W substituting for Nb in HfNbN2 (space group P-3m1) (1 in 8) was studied in PET-OMat-S (machine-learned potential), where its ΔE<sub>sub</sub> equals 2.05 eV.

Within MS2, N<sub>O</sub> (site 2 of 2) in lithium oxide (LiO) (space group P-62m) (1 in 18) (remark: doubtful: it includes the strain energy of another functional's geometry) is found to have a ΔE<sub>sub</sub> of 3.77 eV.

Sb<sub>Ge</sub> (site 1 of 2) in ScGe<sub>2</sub>NbO<sub>8</sub> (space group I-4) (1 in 4) was studied in MACE-MPA-0 (machine-learned potential), where its ΔE<sub>sub</sub> equals 1.03 eV.

Cd<sub>In</sub> (site 2 of 2) in indium gallium nitride (InGa<sub>2</sub>N<sub>3</sub>) (space group R3) (1 in 4) was studied in PET-MAD-S 1.6 (machine-learned potential), where its ΔE<sub>sub</sub> equals 2.13 eV.

Within MACE-MPA-0+D3(BJ) (machine-learned potential), Bi substituting for W (next to 6 S) in W2S3Se (space group P3m1) (1 in 8) is found to have a ΔE<sub>sub</sub> of 5.44 eV.

Within PBE+D3(BJ), Ga<sub>Ge</sub> (next to 1 C) in Ge<sub>2</sub>SiC (space group P3m1) (1 in 18) (remark: doubtful: it includes the strain energy of another functional's geometry) is found to have a ΔE<sub>sub</sub> of -0.05 eV.

Cd substituting for Zn in MgZnTe2 (space group P-4m2) (1 in 8) was studied in PBE (remark: doubtful: it includes the strain energy of another functional's geometry), where its ΔE<sub>sub</sub> equals -0.03 eV.

Within PBE, C<sub>Ge</sub> (site 1 of 2) in ordered GeS<sub>0.5</sub>Te<sub>0.5</sub> (space group Cm) (1 in 18) (remark: doubtful: it includes the strain energy of another functional's geometry) is found to have a ΔE<sub>sub</sub> of 4.16 eV.

C<sub>N</sub> in zirconium nitride (Zr<sub>2</sub>N) (space group P4<sub>2</sub>/mnm) (1 in 8) was studied in r2SCAN, where its ΔE<sub>sub</sub> equals 1.97 eV.

Se substituting for O in Hf3O (space group R-3c) (1 in 8) was studied in PBE (remark: doubtful), where its ΔE<sub>sub</sub> equals 5.14 eV.

P<sub>C</sub> in ZnSiCS (space group R3m) (1 in 7) was studied in PBE, where its ΔE<sub>sub</sub> equals -1.70 eV.

As substituting for Ge (next to 1 Ge and 3 Sn) in SnGe3 (space group R3m) (1 in 21) was studied in PBE+D3(BJ) (remark: doubtful: it includes the strain energy of another functional's geometry), where its ΔE<sub>sub</sub> equals 0.17 eV.

Within PBE, La substituting for Hf in HfO2 (space group P42/nmc) (under +0.75% of biaxial strain in the (001) plane, 1 in 8) is found to have a ΔE<sub>sub</sub> of 2.70 eV.

Within PET-MAD-S 1.6 (machine-learned potential), La substituting for Y (10-fold site) in Y5Ir3 (space group P4/ncc) (1 in 20) is found to have a ΔE<sub>sub</sub> of 0.38 eV.

Sc<sub>Hf</sub> in C15 HfZn<sub>2</sub> (1 in 8) was studied in vdW-DF-cx (remark: doubtful: it includes the strain energy of another functional's geometry), where its ΔE<sub>sub</sub> equals -0.24 eV.

Within RPBE, Ge<sub>Al</sub> (site 2 of 3) in ordered BeAl<sub>1.5</sub>Ga<sub>0.5</sub>O<sub>4</sub> (space group Pm) (1 in 9) (remark: doubtful: it includes the strain energy of another functional's geometry) is found to have a ΔE<sub>sub</sub> of 5.59 eV.

Within PBEsol, Hf substituting for Re in TaRe2 (space group I4/mmm) (1 in 18) (remark: doubtful) is found to have a ΔE<sub>sub</sub> of -0.96 eV.

Within PBE, Ge substituting for Sb in InGaAsSb (space group R3m) (1 in 7) is found to have a ΔE<sub>sub</sub> of 0.40 eV.

Pb substituting for Ga in Cu2InGaO4 (space group P-3m1) (1 in 4) was studied in PBE, where its ΔE<sub>sub</sub> equals 2.39 eV.

Sn<sub>Al</sub> (next to 11 Al, 2 Cu and 2 Ir) in intermetallic IrPtCu<sub>2</sub>Al<sub>8</sub> (space group C222) (1 in 24) was studied in PBEsol (remark: doubtful: it includes the strain energy of another functional's geometry), where its ΔE<sub>sub</sub> equals 0.75 eV.

Si<sub>B</sub> in AlBN<sub>2</sub> (space group Pmc2<sub>1</sub>) (1 in 16) was studied in SevenNet-l3i5 (machine-learned potential), where its ΔE<sub>sub</sub> equals -0.05 eV.

Se<sub>Br</sub> (site 2 of 2) in CsBrF<sub>4</sub> (space group C2/m) (1 in 4) was studied in revPBE (remark: doubtful: it includes the strain energy of another functional's geometry), where its ΔE<sub>sub</sub> equals -1.30 eV.

Within PBE, S<sub>Te</sub> in wurtzite MgTe (space group P6<sub>3</sub>mc) (1 in 18) (remark: doubtful: it includes the strain energy of another functional's geometry) is found to have a ΔE<sub>sub</sub> of -0.90 eV.

Bi<sub>S</sub> (site 6 of 8) in niobium tungsten molybdenum sulfide (NbWMo<sub>2</sub>S<sub>8</sub>) (space group P1) (1 in 16) was studied in r2SCAN (remark: doubtful: it includes the strain energy of another functional's geometry), where its ΔE<sub>sub</sub> equals 2.20 eV.